crystal & system & functional & remark & change in vacuum level on surface modification, aligned to the potential in the slab interior [eV] \\
\hline
Si0.5Ge0.5(100)-(2×1), one H per dimer atom, with 4.9 H per nm² then replaced by Cl & 1.23 nm² slab cell & HSE06//r2SCAN+rVV10 & one random arrangement of the alloy; r2SCAN+rVV10 missed its lab check on level shifts & 1.11 \\